Calculated properties

Compound  System  Functional  Remark  Result
amorphous gallium zinc oxide with an atomic Ga:Zn ratio of 5:1  O atom (bonded to 3 Ga at 1.83 to 1.99 Å), quenched sample no. 6, free of defects  r2SCAN with semicore states  such values missed their lab check; a learned potential made the glass  quadrupole coupling C_Q of ¹⁷O 5.82 MHz
In2O3 in the amorphous phase  O atom (bonded to 4 In at 2.15 to 2.36 Å), quenched sample no. 5, free of defects  r2SCAN with semicore states  such values missed their lab check; a learned potential made the glass  quadrupole coupling C_Q of ¹⁷O 1.13 MHz
In-Ga-Zn oxide (amorphous, 2:3:1 metal atomic ratio)  O atom (neighbours Ga at 1.94 Å (which has 4 O), Ga at 2.00 Å (4 O), In at 2.16 Å (6 O), In at 2.52 Å (6 O); 1.98 Å from the defect) at an O vacancy (charge 0; the missing O was bonded to 1 In and 2 Ga; nearest metals In at 1.6 Å, Ga at 1.8 Å, Ga at 2.1 Å, In at 2.9 Å and In at 3.6 Å)  r2SCAN  such values missed their lab check; a learned potential made the glass  quadrupole coupling C_Q of ¹⁷O -3.26 MHz; field-gradient asymmetry η 0.84
In-Ga-Zn oxide (amorphous, 2:1:3 metal atomic ratio)  O atom (bonded to 3 In and 1 Zn; 1.61 Å from the defect) at interstitial H (charge -1; as a hydroxyl; nearest metals In at 2.3 Å, In at 2.5 Å, Zn at 2.5 Å, Zn at 2.6 Å and Zn at 2.7 Å)  HSE06 on r2SCAN geometries  such values missed their lab check; a learned potential made the glass; metals trap two of the electrons, and in HSE06 such forms are almost never as stable as charge +1; the sign means little, as η is near 1  quadrupole coupling C_Q of ¹⁷O 2.85 MHz
amorphous In-Zn oxide (In:Zn = 1:3)  O atom (bonded to 4 Zn; 2.84 Å from the defect) at an O vacancy holding one H (charge -1; as H on metal; the missing O was bonded to 2 In and 2 Zn; nearest metals Zn at 1.9 Å, In at 1.9 Å, Zn at 2.1 Å, In at 2.4 Å and Zn at 2.7 Å)  HSE06 on r2SCAN geometries  such values missed their lab check; a learned potential made the glass; it may ionize in a larger cell; metals trap two of the electrons, and in HSE06 such forms are almost never as stable as charge +1  quadrupole coupling C_Q of ¹⁷O 4.39 MHz
amorphous gallium zinc oxide with an atomic Ga:Zn ratio of 2:1  O atom (bonded to 2 Ga and 2 Zn at 1.83 to 2.25 Å), quenched sample no. 7, free of defects  r2SCAN with semicore states  such values missed their lab check; a learned potential made the glass  quadrupole coupling C_Q of ¹⁷O 3.60 MHz
amorphous gallium zinc oxide with an atomic Ga:Zn ratio of 1:5  O atom (bonded to 1 Ga and 3 Zn; 2.90 Å from the defect) at an O vacancy (charge +2; the missing O was bonded to 2 Ga and 1 Zn; nearest metals Ga at 2.1 Å, Zn at 2.6 Å, Zn at 3.0 Å, Ga at 3.3 Å and Zn at 3.4 Å)  HSE06 on r2SCAN geometries  such values missed their lab check; a learned potential made the glass; the sign means little, as η is near 1  quadrupole coupling C_Q of ¹⁷O -3.12 MHz
amorphous indium gallium oxide with an atomic In:Ga ratio of 3:1  O atom (bonded to 3 In; 2.71 Å from the defect) at an O vacancy (charge 0; the missing O was bonded to 4 In; nearest metals In at 1.7 Å, In at 2.2 Å, In at 2.4 Å, In at 2.8 Å and In at 3.3 Å)  LAK on r2SCAN geometries  such values missed their lab check; a learned potential made the glass; it may ionize in a larger cell  quadrupole coupling C_Q of ¹⁷O 4.43 MHz
amorphous In-Ga-Zn oxide (In:Ga:Zn = 5:1:6)  O atom (bonded to 2 In and 2 Zn at 2.05 to 2.24 Å), defect-free, quenched sample 7  LAK on r2SCAN geometries  such values missed their lab check; a learned potential made the glass  quadrupole coupling C_Q of ¹⁷O 4.61 MHz
amorphous In-Ga-Zn oxide (In:Ga:Zn = 1:2:1)  O atom (bonded to 2 Ga and 1 Zn; 3.33 Å from the defect) at interstitial H (charge +1; as a hydroxyl; nearest metals Ga at 2.5 Å, Ga at 2.5 Å, Zn at 2.9 Å, In at 3.0 Å and In at 4.0 Å)  r2SCAN  such values missed their lab check; a learned potential made the glass; includes a lasting rearrangement of the glass; the sign means little, as η is near 1  quadrupole coupling C_Q of ¹⁷O -4.89 MHz; field-gradient asymmetry η 0.99
InGaZnO4 in the amorphous phase  O atom (bonded to 1 In, 1 Ga and 1 Zn; 3.47 Å from the defect) at an O vacancy (charge +2; the missing O was bonded to 2 In and 2 Ga; nearest metals In at 2.2 Å, Ga at 2.3 Å, Ga at 2.4 Å, In at 2.7 Å and Ga at 3.3 Å)  HSE06 on r2SCAN geometries  such values missed their lab check; a learned potential made the glass; the sign means little, as η is near 1  quadrupole coupling C_Q of ¹⁷O -4.56 MHz
amorphous indium zinc oxide with an atomic In:Zn ratio of 2:1  O atom (bonded to 4 In; 3.78 Å from the defect) (the lower in coupling of 2 such) at interstitial H (charge -1; as a hydroxyl; nearest metals In at 2.4 Å, In at 2.7 Å, In at 2.7 Å, In at 2.8 Å and Zn at 2.8 Å)  LAK on r2SCAN geometries  such values missed their lab check; a learned potential made the glass; the structure isn't a minimum in HSE06; it may ionize in a larger cell; metals trap two of the electrons, and in HSE06 such forms are almost never as stable as charge +1  quadrupole coupling C_Q of ¹⁷O -1.41 MHz
amorphous In-Ga-Zn oxide (In:Ga:Zn = 1:4:1)  O atom (bonded to 2 Ga and 1 Zn; 3.02 Å from the defect) at an O vacancy holding one H (charge -1; as H on metal; the missing O was bonded to 3 Ga and 1 Zn; nearest metals Ga at 1.5 Å, Ga at 1.8 Å, Zn at 2.2 Å, Ga at 2.4 Å and Zn at 3.4 Å)  HSE06 on r2SCAN geometries  such values missed their lab check; a learned potential made the glass; it may ionize in a larger cell; metals trap two of the electrons, and in HSE06 such forms are almost never as stable as charge +1  quadrupole coupling C_Q of ¹⁷O 6.79 MHz
Ga2O3 in the amorphous phase  O atom (bonded to 3 Ga at 1.78 to 1.92 Å), quenched sample no. 5, free of defects  r2SCAN with semicore states  such values missed their lab check; a learned potential made the glass  quadrupole coupling C_Q of ¹⁷O 5.33 MHz
amorphous indium gallium oxide with an atomic In:Ga ratio of 1:5  O atom (bonded to 2 In and 1 Ga; 2.44 Å from the defect) at an O vacancy (charge +2; the missing O was bonded to 1 In and 2 Ga; nearest metals In at 1.9 Å, Ga at 2.0 Å, Ga at 2.6 Å, Ga at 2.7 Å and In at 3.3 Å)  r2SCAN  such values missed their lab check; a learned potential made the glass; includes a lasting rearrangement of the glass  quadrupole coupling C_Q of ¹⁷O 4.31 MHz; field-gradient asymmetry η 0.28
amorphous indium gallium oxide with an atomic In:Ga ratio of 2:1  O atom (bonded to 4 In; 3.30 Å from the defect) at interstitial H (charge -1; as H on metal; nearest metals In at 1.9 Å, In at 1.9 Å, Ga at 2.6 Å, In at 3.2 Å and Ga at 3.3 Å)  LAK on r2SCAN geometries  such values missed their lab check; a learned potential made the glass; usually not the lowest form at this charge; includes a lasting rearrangement of the glass; the sign means little, as η is near 1  quadrupole coupling C_Q of ¹⁷O -2.30 MHz
amorphous indium gallium oxide with an atomic In:Ga ratio of 1:1  O atom (bonded to 3 In; 3.36 Å from the defect) at an O vacancy holding one H (charge +1; as H on metal; the missing O was bonded to 3 In and 1 Ga; nearest metals Ga at 1.9 Å, In at 2.3 Å, In at 2.6 Å, In at 2.7 Å and Ga at 3.6 Å)  r2SCAN  such values missed their lab check; a learned potential made the glass  quadrupole coupling C_Q of ¹⁷O 4.36 MHz; field-gradient asymmetry η 0.43
amorphous indium zinc oxide with an atomic In:Zn ratio of 1:5  O atom (bonded to 4 Zn; 3.00 Å from the defect) at an O vacancy holding two H (charge +2; as one H on metal and a hydroxyl; the missing O was bonded to 4 Zn; nearest metals Zn at 1.9 Å, Zn at 2.0 Å, Zn at 2.2 Å, Zn at 2.4 Å and Zn at 2.7 Å)  LAK on r2SCAN geometries  such values missed their lab check; a learned potential made the glass  quadrupole coupling C_Q of ¹⁷O -3.38 MHz
In-Ga-Zn oxide (amorphous, 1:3:6 metal atomic ratio)  O atom (neighbours Ga at 1.80 Å (which has 4 O), Zn at 1.90 Å (4 O), Zn at 1.97 Å (5 O); 3.32 Å from the defect) at an O vacancy holding one H (charge +1; as H on metal; the missing O was bonded to 1 Ga and 3 Zn; nearest metals Zn at 1.6 Å, Ga at 2.3 Å, Zn at 2.5 Å, Ga at 3.0 Å and Zn at 3.2 Å)  HSE06 on r2SCAN geometries  such values missed their lab check; a learned potential made the glass  quadrupole coupling C_Q of ¹⁷O 5.74 MHz; field-gradient asymmetry η 0.16
In-Ga-Zn oxide (amorphous, 1:1:4 metal atomic ratio)  O atom (bonded to 4 Zn; 3.41 Å from the defect) at an O vacancy with one H 2.1 Å away (charge -1; as H on metal; the missing O was bonded to 1 Ga and 2 Zn; the metals nearest to the vacant site are Ga at 1.5 Å, Zn at 1.6 Å, Zn at 1.9 Å, Ga at 3.3 Å and Zn at 3.4 Å)  LAK on r2SCAN geometries  such values missed their lab check; a learned potential made the glass; it may ionize in a larger cell; metals trap two of the electrons, and in HSE06 such forms are almost never as stable as charge +1  quadrupole coupling C_Q of ¹⁷O 1.51 MHz
amorphous gallium zinc oxide with an atomic Ga:Zn ratio of 1:1  O atom (of a hydroxyl; neighbours Ga at 1.83 Å (which has 4 O), Zn at 1.95 Å (4 O); H at 0.996 Å; 1.0 Å from the defect) at interstitial H (charge -1; as a hydroxyl; nearest metals Ga at 2.4 Å, Zn at 2.5 Å, Zn at 2.5 Å, Ga at 2.8 Å and Ga at 3.0 Å)  LAK on r2SCAN geometries  such values missed their lab check; a learned potential made the glass; metals trap two of the electrons  quadrupole coupling C_Q of ¹⁷O 6.08 MHz; field-gradient asymmetry η 0.60
In-Ga-Zn oxide (amorphous, 2:1:2 metal atomic ratio)  O atom (bonded to 1 In and 3 Zn; 3.55 Å from the defect) at two interstitial H from a split H2 (charge 0; as one H on metal and a hydroxyl; the metals nearest to either H are Zn at 1.6 Å, In at 2.7 Å, In at 2.8 Å, Zn at 2.8 Å and In at 3.1 Å)  LAK on r2SCAN geometries  such values missed their lab check; a learned potential made the glass  quadrupole coupling C_Q of ¹⁷O 2.94 MHz
In-Ga-Zn oxide (amorphous, 1:1:2 metal atomic ratio)  O atom (of a hydroxyl; neighbours Ga at 1.93 Å (which has 4 O), Zn at 2.06 Å (4 O), In at 2.31 Å (6 O); H at 0.982 Å; 0.98 Å from the defect) at interstitial H (charge +1; as a hydroxyl; nearest metals Ga at 2.4 Å, Zn at 2.5 Å, Ga at 2.7 Å, Zn at 2.8 Å and In at 2.9 Å)  HSE06 on r2SCAN geometries  such values missed their lab check; a learned potential made the glass  quadrupole coupling C_Q of ¹⁷O -5.82 MHz; field-gradient asymmetry η 0.09
In-Ga-Zn oxide (amorphous, 5:1:3 metal atomic ratio)  O atom (bonded to 1 In, 1 Ga and 2 Zn; 3.16 Å from the defect) at an O vacancy holding one H (charge -1; as H on metal; the missing O was bonded to 2 In and 2 Zn; nearest metals Zn at 1.7 Å, Zn at 2.0 Å, In at 2.3 Å, In at 2.4 Å and Ga at 3.5 Å)  r2SCAN  such values missed their lab check; a learned potential made the glass; it may ionize in a larger cell; metals trap two of the electrons, and in HSE06 such forms are almost never as stable as charge +1  quadrupole coupling C_Q of ¹⁷O -3.49 MHz; field-gradient asymmetry η 0.32
amorphous In-Ga-Zn oxide (In:Ga:Zn = 3:2:1)  O atom (bonded to 2 In and 1 Ga; 3.76 Å from the defect) at interstitial H (charge -1; as H on metal; nearest metals Ga at 1.7 Å, Ga at 1.9 Å, Ga at 2.8 Å, Ga at 2.9 Å and In at 3.3 Å)  HSE06 on r2SCAN geometries  such values missed their lab check; a learned potential made the glass; usually not the lowest form at this charge  quadrupole coupling C_Q of ¹⁷O 6.03 MHz
amorphous In-Ga-Zn oxide (In:Ga:Zn = 3:1:1)  O atom (bonded to 3 In; 3.45 Å from the defect) at an O vacancy holding two H (charge 0; as two H on metals; the missing O was bonded to 4 In; nearest metals In at 2.1 Å, In at 2.2 Å, In at 2.4 Å, In at 2.6 Å and In at 3.8 Å)  HSE06 on r2SCAN geometries  such values missed their lab check; a learned potential made the glass; the structure isn't a minimum in HSE06  quadrupole coupling C_Q of ¹⁷O 5.87 MHz
amorphous indium gallium oxide with an atomic In:Ga ratio of 1:2  O atom (bonded to 1 In and 3 Ga; 3.82 Å from the defect) at interstitial H (charge +1; as a hydroxyl; nearest metals Ga at 2.4 Å, In at 2.6 Å, Ga at 3.1 Å, Ga at 3.2 Å and In at 3.2 Å)  r2SCAN  such values missed their lab check; a learned potential made the glass; includes a lasting rearrangement of the glass  quadrupole coupling C_Q of ¹⁷O 2.06 MHz; field-gradient asymmetry η 0.54
amorphous indium zinc oxide with an atomic In:Zn ratio of 1:2  O atom (bonded to 3 In and 1 Zn at 1.92 to 2.48 Å), quenched sample no. 5, free of defects  r2SCAN with semicore states  such values missed their lab check; a learned potential made the glass  quadrupole coupling C_Q of ¹⁷O -1.94 MHz
amorphous gallium zinc oxide with an atomic Ga:Zn ratio of 1:2  O atom (bonded to 1 Ga and 3 Zn; 3.28 Å from the defect) at interstitial H (charge +1; as a hydroxyl; nearest metals Ga at 2.3 Å, Zn at 2.4 Å, Ga at 2.4 Å, Ga at 2.6 Å and Zn at 2.7 Å)  HSE06 on r2SCAN geometries  such values missed their lab check; a learned potential made the glass  quadrupole coupling C_Q of ¹⁷O 3.30 MHz